r2SCAN-D4//ωB97X-D3(BJ) predicts that the PF$_{3}$⁻ + IrH(PF$_{3}$)$_{3}$ fragmentation channel in DEA to gaseous IrH(PF$_{3}$)$_{4}$ (remark: not checked against measurements) has a thermochemical reaction threshold ΔE(0 K) of 2.12 eV.
transition-state theory on rev-vdW-DF2//r2SCAN+rVV10 gives the reaction HfCp(NMe2)3 → Hf(C5H5)(NMe2)2* + NMe2* (HfCp(NMe2)3 = (cyclopentadienyl)tris(dimethylamido)hafnium) at a full inhibitor layer of hexafluoroacetylacetone (enol) (bound by Hhfac → C5HO2F6* + ½ H2; 2.7 per nm²) on bare Cu(111) (1.48 nm² cell, gas at 10 Pa) (remark: not checked against measurements; from a constrained structure, not a true saddle; the final products' energy is unknown; the inhibitors move aside, over an unknown barrier; with estimated vibrations) a log₁₀ of the net reaction rate per surface site (s⁻¹) at 150 °C, side reactions ignored of -34.6, a log₁₀ of the net reaction rate per surface site (s⁻¹) at 250 °C, side reactions ignored of -29.1 and a log₁₀ of the net reaction rate per surface site (s⁻¹) at 350 °C, side reactions ignored of -25.3.
r2SCAN on r2SCAN+rVV10 geometries gives an N atom (bonded to 2 C and Zr; accepting an H bond from O; one of 4 alike) of intact adsorbed Zr(NMe2)4 on dimerized Si(100) (2×1) fully covered by OH/H pairs, one per dimer, with the OH groups in line along one side of the row (coverage 0.85 per nm²) (remark: at best metastable, as a reacted form is lower) a Q$_{Bader}$ of N (ground state) of -1.29 e, a N Bader charge (core-hole state, incl. hole charge) of -1.22 e, a Bader electrons gained by the adsorbate upon core-hole creation (overestimates the charge transfer) of 0.13 and a spread of the N 1s initial-state shifts across like atoms (highest minus lowest) of 0.44 eV.
HSE06 on r2SCAN geometries predicts that a Zn atom (bonded to 4 O at 1.95 to 2.06 Å) in amorphous InZnO_x (In/Zn = 1/2) (defect-free, quenched sample 2) (remark: such values missed their lab check; a learned potential made the glass) has a ⁶⁷Zn NMR quadrupolar coupling parameter C_Q of 19.3 MHz.
r2SCAN-D4//ωB97X-D3(BJ) predicts that the gas-phase dissociative ionization e⁻ + Ni(CO)2(py) → Ni(CO)2 + pyridine⁺ + 2 e⁻ (py: pyridine) (remark: not checked against measurements) has a thermochemical reaction threshold ΔE(0 K) of 10.13 eV.
r2SCAN on r2SCAN+rVV10 geometries gives a C atom (bonded to H and 2 C, and to Mo of the surface; C-C 1.43 to 1.45 Å, C-surface Mo 2.55 Å; one of 3 alike) of intact adsorbed benzene on bare (110)-oriented molybdenum surface (coverage 0.89 per nm²) a Q$_{Bader}$ of C (ground state) of -0.27 e, a C Bader charge (core-hole state, incl. hole charge) of -1.25 e and a Bader electrons gained by the adsorbate upon core-hole creation (overestimates the charge transfer) of 0.83.
hybrid DFT (HSE06) gives substitutional Ti on the Hf site in monoclinic HfO$_{2}$ (charge -1, spin 1/2, about C1 symmetry, nucleus: O with 1 Ti at 2.03 Å and 2 Hf at 2.03 to 2.09 Å, 2.03 Å from the atom with the most spin) an a$_{iso}$(¹⁷O) of 4.50 MHz, a ¹⁷O dipolar hyperfine coupling T (A∥ = a$_{iso}$ + 2T) of -1.92 MHz, a quadrupolar coupling constant χ of oxygen-17 of -1.10 MHz, an asymmetry parameter of the electric-field-gradient (EFG) tensor of 0.79, a N↑ − N↓ in the atom's Voronoi cell of 0.013 electrons and a spin-up minus spin-down s occupation in the atom's PAW sphere of -0.001 electrons.
ωB97M-V//ωB97X-D3(BJ) gives the electron-induced heterolytic cleavage GaBr$_{2}$I → GaBr$_{2}$⁺ + I⁻ in the gas phase (remark: not checked against measurements) a thermochemical reaction threshold ΔE(0 K) of 7.64 eV.